GaN, manganese-nitrogen pair (Mn_Ga–N_i), charge +1, spin 2, about Cs symmetry, nucleus: Mn with 5 N at 1.83 to 2.03 Å, part of the defect and with the most spin
functional: DD-PBE0 on HSE06 geometries
remark: not checked against measurements; a state with opposed spins is lower; not HSE06's ground state
e²Qq/h (⁵⁵Mn): 47.0 MHz